First-principles data

Compound & Space group & Case & Functional & Remark & Result \\
\hline
cyclo[C(CCH$_3$)CHCH(O)CHCH](ads) + O(ads) → cyclo[C(CCH$_2$)CHCH(O)CHCH](ads) + OH(ads) on Ru(10$\bar{1}$1) & - & - & r²SCAN+rVV10//rev-vdW-DF2 & not checked against measurements & surface reaction energy ΔE, each adsorbate in its own cell 0.14 eV \\
vacuum-separated Hf$_{0.5}$Zr$_{0.5}$O$_2$ (001) slab containing 6 cation layers and constructed from the monoclinic structure (space group P21/c) & - & alternating Hf and Zr planes, 1 O replaced by NH per 27 Å² cell on each surface & HSE06 on r²SCAN+rVV10 geometries & not checked against measurements; sensitive to the arrangement of H; the k-mesh can miss a band edge & electron affinity from the bulk band edge for the surface with the higher vacuum level 2.03 eV; electron affinity χ of the lower-E$_{vac}$ face, referenced to the bulk conduction band minimum 1.91 eV \\
S-site Br in free-standing 2H-WS$_2$ single layer & - & - & HSE06 & such values missed their lab check & donor level (+1/0) above E$_v$ 1.48 eV; donor level (+1/0) below E$_c$ 0.88 eV; defect level ε(+1/0) with respect to the vacuum level -4.63 eV; acceptor level (0/−1) above E$_v$ 2.41 eV; acceptor level (0/−1) below E$_c$ -0.05 eV; defect level ε(0/-1) with respect to the vacuum level -3.71 eV \\
protonolysis reaction TiBr$_4$ + HN(CH$_3$)$_2$ → Ti(N(CH$_3$)$_2$)Br$_3$ + HBr in the gas phase & - & - & r²SCAN-D4//ωB97X-D3(BJ) & the same calculation in ωB97M-V missed its lab check on transition metals' reaction enthalpies & ΔH$_{rxn}$ at 298 K 31.6 kJ/mol \\
gaseous SbO2⁻ & - & anion of: antimony dioxide & ωB97M-V//ωB97X-D3(BJ) & - & multiplicity of the electronic ground state 1 \\
SiF$_2$N(CH$_3$)$_2$/CoSi$_2$(110) with mixed Co/Si termination & - & - & optB88-vdW//rev-vdW-DF2 & the same calculation in rev-vdW-DF2 missed its lab check & E$_{form}$ relative to CH$_4$, NH$_3$, SiH$_4$, HF and H$_2$ gases -2.67 eV \\
surface reaction CH$_3$N(CH)CH$_3$_ads → CH$_3$N(CH)CH$_2$_ads + H_ads on single-crystal Ir(111) & - & - & r²SCAN+rVV10//rev-vdW-DF2 & not checked against measurements & surface reaction energy ΔE, each adsorbate in its own cell -0.20 eV \\
zinc-blende cadmium sulphide & - & P-for-S substitution (P$_{\mathrm{S}}$) & G₀W₀@r²SCAN + r²SCAN relaxation energies & may be too deep; a charge may not be stable; not converged with the cell's size; not checked against measurements & double donor level (+2/+1) above E$_v$ 0.29 eV \\
cubic boron arsenide & - & P-for-B substitution (P$_{\mathrm{B}}$), 1 × 10²⁰ neutral defects per cubic centimeter & HSE06 (partly with r²SCAN force constants) + T-matrix and Boltzmann transport & the same calculation in r2SCAN missed its lab check; rough, as its electronic state depends on the k-points; the force constants are rough & lattice thermal conductivity κ$_L$ at room temperature for a boundary mean free path of 20 nm 17.4 W/(m K); lattice thermal conductivity κ$_L$ at room temperature for a boundary mean free path of 100 nm 39.9 W/(m K); lattice thermal conductivity κ$_L$ at room temperature for a boundary mean free path of 1000 nm 62.7 W/(m K) \\
(2×1) Si$_{0.5}$Ge$_{0.5}$(100) with one hydrogen atom chemisorbed on each atom of the surface dimers & - & etch step (*Ge)2(*GeH)Si(OH) + H2O(g) → (*Ge)2Si(OH)2 + *GeH2 (H2O breaking the Si-Ge dimer bond), Si site with initial bond lengths Si-O 1.66 Å and Si-Ge 2.39, 2.39, 2.46 Å, breaking the 2.46 Å bond, 1.22 nm² cell & HSE06-D3(BJ)//r²SCAN+rVV10 with a ωB97M-V cluster correction & r2SCAN+rVV10 missed its lab check on barriers; one random arrangement of the alloy & activation energy E$_a$ with respect to the adsorbed reactant state 1.21 eV; relative TS energy (separated reactants = 0) 0.78 eV; activation energy of the reverse reaction 1.82 eV \\
a-In-Zn-O (In:Zn = 2:1) containing an H_i defect & - & averaged over samples & DD-PBE0 + transition-state theory with r²SCAN prefactors & a learned potential made the glass; the activation energy is too high, to judge by measurements & activation energy E$_a$ for diffusion of the defect with charge +1 between 100 and 400 °C 1.30 eV \\
H in fcc Rh: grain-boundary diffusion, Σ9 (221)[1$\bar{1}$0] symmetric tilt & - & - & GGA-PBEsol & the same calculation in r2SCAN missed its lab check & activation enthalpy of diffusion in the [1$\bar{1}$0] direction, including any defect formation enthalpy 0.11 eV; activation enthalpy of diffusion in the [11$\bar{4}$] direction, including any defect formation enthalpy 0.68 eV; minimum activation energy over directions, referenced to bulk diffusion -0.38 eV; activation enthalpy of s·δ·D$_{gb}$ relative to volume diffusion, lowest-energy direction -0.72 eV \\
a-In-Ga-O (In:Ga = 1:1) containing an Cl_i defect & - & mean over sites, Fermi level at the conduction band minimum, against ½Cl$_2$ & HISS & a learned potential made the glass; not checked against measurements & E$_f$ (q = -1) -0.89 eV \\
W (110), bare & - & reaction SiH2I2 → SiH2I* + I* at a full inhibitor layer of aniline (bound by aniline → C6H6N* + ½ H2; 2.0 per nm²), 1.48 nm² supercell, gas pressure 10 Pa & transition-state theory on optB88-vdW//r²SCAN+rVV10 & not checked against measurements; an upper limit; with estimated vibrations & common logarithm of the net per-site reaction rate in s⁻¹ at 250 °C, competition from other reactions ignored 4.1; common logarithm of the net per-site reaction rate in s⁻¹ at 400 °C, competition from other reactions ignored 4.1; common logarithm of the net per-site reaction rate in s⁻¹ at 550 °C, competition from other reactions ignored 3.9 \\
rearranged form of α-cristobalite SiO2(101) with NH2, after replacing 2.5 NH2 per nm² by Cl & - & cell area 1.63 nm² & r²SCAN+rVV10 & the surface is metastable, as it has a lower form & mean net atomic charge (Bader) of added Cl with 1 Si neighbors -0.79 e; ⟨d(Cl–Si)⟩ for added Cl bonded to 1 Si 2.038 Å \\
layered hexagonal Al$_{0.67}$Sc$_{0.33}$N alloyed with Ga (8.33% of the cation sublattice), flat layers imposed & - & film constrained in plane to the (0001) net of the wurtzite phase, equibiaxial strain +2%, alloy modeled by one Al$_{28}$Sc$_{16}$Ga$_4$N$_{48}$ SQS & r²SCAN+rVV10 & not checked against measurements & relative energy with respect to the wurtzite film 129.6 meV per formula unit \\
gaseous TaO2 & - & name: tantalum dioxide & ωB97M-V//ωB97X-D3(BJ) & - & ΔE$_{relax}$ (cation, neutral geometry → cation geometry) -0.09 eV; change in anion energy upon geometry optimization from the neutral structure -0.03 eV \\
the aqueous cleavage of the Ge-H bond of Ge(SiH3)F2-H (a cluster model of SiGe) by OH⁻ & - & 3 further explicit waters, etchant at 1 mol/L, associative path & ωB97M-V/C-PCM//B3LYP-D4 & this method missed its lab check; no saddle was found, so a constrained structure stands in for it & ΔG$_{TS1}$ referenced to the separate reactants (Ge–O bond making and H transfer, T = 25 °C) 36.3 kJ/mol; Gibbs free energy of TS2 (Ge–H bond cleavage) relative to the separated reactants at 25 °C 70.3 kJ/mol \\
Si(100)-(2×1), with one H on each dimer atom & - & reaction Si-H* + HfCp(NMe2)3 → Si-NMe2* + HfH(C5H5)(NMe2)2 (HfCp(NMe2)3 = (cyclopentadienyl)tris(dimethylamido)hafnium), 1.18 nm² cell & ωB97M-V//r²SCAN+rVV10 & r2SCAN+rVV10 missed its lab check on barriers; a lower path may exist & reaction barrier from the adsorbed state 1.12 eV; E$_{TS}$ − E(separated reactants) 0.31 eV \\
P42/nmc tetragonal ZrO$_2$ containing 6.25% silicon on the metal sites & - & -3% biaxial strain relative to the polar phase's (001) plane, lowest-energy orientation for this phase, one Zr$_{30}$Si$_2$O$_{64}$ SQS cell & HSE06 on r²SCAN+rVV10 geometries & not checked against measurements; the tetragonal cell is distorted, and is tetragonal only on average & calculated electronic band gap (counting any defect levels) 5.69 eV \\
scandium trialuminide (Al$_3$Sc) & Pm$\bar{3}$m & substitutional Cr on the Sc sublattice at an anti-phase boundary on (111), fault vector 1/2[1$\bar{1}$0] & RPBE on r²SCAN geometries & not checked against measurements; the reference site may not be converged & ΔE$_{seg}$ (site adjacent to the fault plane, nearest position, negative = segregation favored) -0.436 eV \\
gas-phase reaction Hf(N(CH3)2)3Cp + Si(NH2)4 → Hf(NHSi(NH2)3)(N(CH3)2)2Cp + HN(CH3)2 & - & second reactant: a molecular model of an amino group; surface modeled: silicon nitride & PBE0-D3(BJ)//ωB97X-D3(BJ) & not checked against measurements; the new group bends back onto the metal, which a surface may not allow & ΔH$_{rxn}$ at 298 K -19.9 kJ/mol \\
a-HfO$_2$ (6.7 OH/nm²) & - & reaction O-H* + HfCl4 → O-HfCl3* + HCl at a full inhibitor layer of pyrrole (bound by pyrrole + OH* → C4H4N* + H2O; 3.3 per nm²), supercell area of 1.19 nm² & ωB97M-V//r²SCAN+rVV10 & not checked against measurements; from a constrained structure, not a true saddle; one patch of a glass that a learned potential made; the true top may be higher & E$_{TS}$ − E(separated reactants) -0.01 eV; reaction barrier from the adsorbed state 1.02 eV; ΔE$_{TS}$ = E$_{TS}$(with inhibitor) − E$_{TS}$(without inhibitor), best site on each surface 1.59 eV \\
free pair of neutral copper and ruthenium atoms & - & lowest-energy state found, zero impact parameter, as a function of c.m. collision energy & scalar-relativistic ωB97M-V & not checked against measurements & distance of closest approach at 1000 eV 0.607 Å; distance of closest approach at 3000 eV 0.4338 Å \\